Computed values

r²SCAN+SOC run on Ge2LaPd4 [P42/mnm], Sn-on-Ge substitution, 1 out of 8 finished: density of states within about 0.4 eV of the Fermi level = 0.524 states/eV per atom
DFT-HSE06 run on Ag2Pt [P2/m], (100) facet, d_slab = 13.8 Å (remark: doubtful) finished: work function = 4.7 eV
DFT-PBEsol run on Fe4Pt2Pd2Ni [C2/m], (100) surface, 5.4 Å film finished: net moment = 1.6 μB per atom
DFT-r2SCAN run on TaWSe2Te2 [P3m1], neutral Se-on-Te antisite (site 4 of 4), 36-atom cell finished: density of states within about 0.4 eV of the Fermi level = 0.392 states/eV per atom
DFT-r2SCAN run on Rb2FeI4 [P21], neutral Rb vacancy (7-fold site), 28-atom cell finished: net spin moment of the cell = 17 μB, largest spin moment on one atom = 3.666 μB
PET-OMat-S (machine-learned potential) run on Mg4LaY [F-43m], Ca substituting for Y, 1 in 8 finished: substitution energy = -0.1 eV
MACE-MPA-0 (machine-learned potential) run on AgCu2Pt [I4/mmm] finished: bulk modulus = 139 GPa
SevenNet-0 (machine-learned potential) run on BaB2GeO6 [R-3], P substituting for O, 1 in 24 finished: substitution energy = 5.8 eV
DFT-HSE06 run on CsCl-type TiZn finished: computed gap between filled and empty levels = 0.000 eV
DFT (LDA) run on SiTe [Cmc21], ultrathin sheet, 2 monolayers finished: electron affinity = 4.2 eV
DFT-r2SCAN run on CoAg [P-6m2] finished: density of states within about 0.4 eV of the Fermi level = 0.638 states/eV per atom, spin polarisation near the Fermi level = -60.76 %, largest spin moment on one atom = 2.103 μB
DFT (LDA) run on HfNiSi2Ta [C2/m], (010) facet, d_slab = 5.7 Å finished: work function = 4.4 eV
DFT-HSE06 run on AuMn2N [R-3m], (11-20) facet, d_slab = 7.2 Å (remark: doubtful: it includes the strain energy of another functional's geometry) finished: surface energy = 1.1 J/m²
DFT-PBEsol run on Ti2CrIr [P4/mmm], neutral Ir-on-Cr antisite, 32-atom cell finished: density of states within about 0.4 eV of the Fermi level = 0.689 states/eV per atom, spin polarisation near the Fermi level = -10.16 %, net spin moment of the cell = 1.479 μB, largest spin moment on one atom = 0.288 μB
PET-OMat-S (machine-learned potential) run on CNb2S MAX phase [P63/mmc], neutral N interstitial defect, vs. pure elements, 32 atoms/cell finished: defect formation energy = 2.1 eV
DFT-r2SCAN run on Y3PtGa3 [P-1] finished: density of states within about 0.4 eV of the Fermi level = 0.584 states/eV per atom
DFT-r2SCAN run on Ba3Sr2CaO6 [P-62m] finished: mean electron mass = 0.65 electron masses
optB88-vdW run on alpha-Rb2Te, (010) facet, d_slab = 8.2 Å (remark: doubtful: it includes the strain energy of another functional's geometry) finished: surface energy = 0.3 J/m²
PET-OMat-S (machine-learned potential) run on Ge4MoSi4W3 [P4mm], neutral Mo vacancy, vs. pure elements, 48 atoms/cell finished: defect formation energy = 3.4 eV
r²SCAN+SOC run on NbRh2Ru4Ta [Pmm2], neutral Ru vacancy (site 4 of 4), 32-atom simulation cell finished: density of states within about 0.4 eV of the Fermi level = 0.915 states/eV per atom
DFT-r2SCAN run on LaNiCuGa [R3m], (11-20) surface, 8.4 Å film finished: surface energy = 1.3 J/m²
DFT-PBEsol run on RbUAuTe3 [Cmcm], (110) surface, 12.5 Å film finished: surface energy = 0.4 J/m²
DFT-r2SCAN run on InSb3Se6 [P21/m] finished: mean electron mass = 0.27 electron masses
DFT-HSE06 run on Ag2Au5 [C2/c], (001) facet, d_slab = 3.7 Å finished: computed band gap = 0.0 eV
PET-OMat-S (machine-learned potential) run on Ta3Co8Sn [R3m] finished: volume = 13 Å³ per atom
DFT-HSE06 run on OsAl2B2 [P4/mbm] finished: computed band gap = 0.0 eV
DFT-HSE06 run on MgSi2SrZn2 [P-3m1], (11-20) facet, d_slab = 6.3 Å finished: computed band gap = 0.0 eV
SevenNet-l3i5 (machine-learned potential) run on GeHfNi [F-43m], (110) facet, d_slab = 10.2 Å finished: surface energy = 1.6 J/m²
DFT-HSE06 run on MnCu2Zn6 [C2/m], (001) surface, 11.3 Å film (remark: not the ground state) finished: computed band gap = 0.0 eV
DFT-PBEsol run on Al2Ge2O7 [P21/c], (010) facet, d_slab = 9.6 Å finished: ionization potential = 7.8 eV
DFT-r2SCAN run on GeO8SiZr2 [P2/m] finished: static permittivity = 46
DFT-HSE06 run on ClCs3F2 [P-3m1] finished: volume = 32 Å³ per atom